Simulation summary

Formula  Space group  Case  Method  Remark  Result
cubic Mn4CdSe8  F-43m  (210) facet  r²SCAN  -  surface energy per unit area 0.37 J/m²
monoclinic V2Al2O7  C2/c  -  r²SCAN+U  the magnetic order is undecided  net magnetization 0.18 Bohr magnetons per atom
trigonal In4Sb2S9  P-3c1  -  perturbation theory (r²SCAN)  -  high-frequency dielectric constant ε_∞ used in the AMSET calculation 10.2
orthorhombic OsTaZr  Imma  -  r²SCAN  -  formation enthalpy -0.45 eV atom⁻¹
tetragonal CoSc2  I4/mcm  (312) facet  r²SCAN  -  vacuum work function 2.96 eV
CuZnGaTe3  Cm  temperature: 300, grain: 20, mass of: Te, mass: 79.0  Boltzmann equation in the hybrid HSE06, with Te's mass set to 79  -  mean LTC at 300 K and 20 nm grain size from BTE calculations with the HSE06 hybrid functional after changing one element's atomic mass 1.93 W/m·K
BaIBr  Pnma  -  PBEsol, with HSE06's band energies  -  ambipolar carrier mobility 11.1 cm² V⁻¹ s⁻¹
rhombohedral Au6NaCs8  R-3  -  PBEsol  -  formation enthalpy -0.14 eV atom⁻¹